When initially clean beta-Si3N4(10-10) after adsorption of 1.5 × 10¹⁴ HF molecules/cm² (1.32 nm² surface cell) is calculated with r2SCAN+rVV10 (remark: a rebuilt layer, which a real surface needn't reach; from a provisional projection), the mean ICOHP of the intact back bonds to N before the modification (surface Si bonded to 1 F of the added atoms) is -9.75 eV and the mean ICOHP of the intact back bonds to N after the modification (surface Si bonded to 1 F of the added atoms) is -8.33 eV.
We ran r2SCAN+rVV10 on initially bare GaN(10-10), after adsorbing 1.0 HCl per nm² (0.99 nm² cell) (remark: from a provisional projection) and found that its mean ICOHP of the intact back bonds to N before the modification (surface Ga bonded to 1 Cl of the added atoms) is -6.69 eV and its mean ICOHP of the intact back bonds to N after the modification (surface Ga bonded to 1 Cl of the added atoms) is -5.44 eV.
We ran r2SCAN+rVV10 on AlN(10-10) (initially clean) + 2.2 HF(ads) per nm² (0.93 nm² surface cell) (remark: from a provisional projection) and found that its mean ICOHP of the intact back bonds to N before the modification (surface Al bonded to 1 F of the added atoms) is -6.41 eV and its mean ICOHP of the intact back bonds to N after the modification (surface Al bonded to 1 F of the added atoms) is -5.47 eV.